With harmonic transition-state theory on r2SCAN+rVV10//rev-vdW-DF2, we obtain for the reaction NiF* → Ni* + F* on Ni-terminated δ-Ni2Si(100) (axes b < a < c) (remark: the same calculation in rev-vdW-DF2 missed its lab check on barriers; the saddle is mainly another motion than the bond's breaking) a log10 of the forward rate constant in s⁻¹ (200 °C) of 9.6, a log10 of the forward rate constant in s⁻¹ (300 °C) of 10.2, a log10 of the forward rate constant in s⁻¹ (400 °C) of 10.6 and a log10 of the backward rate constant in s⁻¹ (300 °C, per site at unit coverages) of 6.2.

With harmonic transition-state theory on r2SCAN+rVV10//rev-vdW-DF2, we obtain for CH3C(CH3)C(CH3)CH3* → CH3C(CH2)C(CH3)CH3* + H* on Ru/Si-terminated RuSi(110) with the CsCl structure (remark: the same calculation in rev-vdW-DF2 missed its lab check on barriers) a log10 of the forward rate constant in s⁻¹ (200 °C) of 4.4, a log10 of the forward rate constant in s⁻¹ (300 °C) of 5.9, a log10 of the forward rate constant in s⁻¹ (400 °C) of 7.0, a log10 of the backward rate constant in s⁻¹ (300 °C, per site at unit coverages) of 6.7 and a log10 of the reaction probability per collision from the gas (300 °C) of -5.6.